Computed values

When an N atom (bonded to 2 C and Ta, and to Ti of the surface; one of 3 alike) of intact adsorbed Ta(NMe2)5 on bare TiN(100) (coverage 0.86 per nm²) is calculated with r2SCAN ΔSCF on r2SCAN+rVV10 geometries (remark: its lab check passed, but had no case like this), the N 1s BE (vs. EF, one-point calibration to experiment) is 398.93 eV, the XPS chemical shift of N 1s from the substrate component is 1.71 eV, the N 1s initial-state shift vs. the substrate line is 0.66 eV and the final-state component of the N 1s CLS (referenced to the substrate line) is 1.05 eV. We ran HSE06 ΔSCF on r2SCAN+rVV10 geometries on an N atom (bonded to 2 C and Hf; accepting an H bond from O) of intact adsorbed Hf(NEtMe)4 on dehydrated amorphous SiO2 surface exposing strained silicon atoms and bearing 1.4 free OH groups per square nanometer (at a coverage of 0.69/nm²) (remark: its lab check passed, but had no case like this; one small patch, and a learned potential made the glass; the surface is metastable, as it has a lower form; at best metastable, as a reacted form is lower) and found that its N 1s XPS peak position on a binding-energy scale zeroed at the adsorbate-free surface's vacuum level and calibrated with one measured line is 403.55 eV.